Computed values

compound & symmetry & case & functional & result \\
\hline
Hf$_{3}$Ta$_{2}$CuSn$_{3}$ & #193 & spin-orbit: if heavy & the Boltzmann equation for a metal (r2SCAN, scaled by Ziman's formula, with PBEsol's spin-orbit correction) & Ziman resistivity ρ$_{e}$-ph at T = 77 K (r²SCAN plus SOC correction, if any) 21.95 uOhm cm \\
TiV$_{2}$Cu & #129 & - & r2SCAN & D$_{calc}$ 6.35 g/cm3; energy relative to competing phases 8 meV/atom; cohesion energy 4.54 eV per atom; electronic DOS g(E$_{F}$) 1.13 per eV per atom \\
Ti$_{2}$SiC MAX phase & - & - & r2SCAN & D$_{calc}$ 4.39 g/cm3; energy relative to competing phases 34 meV/atom; cohesion energy 6.27 eV per atom; electronic DOS g(E$_{F}$) 0.36 per eV per atom \\
PmPt$_{2}$B$_{2}$C & #139 & - & isotropic Eliashberg theory in r2SCAN & superconducting transition temperature from isotropic Eliashberg theory 14.4 K \\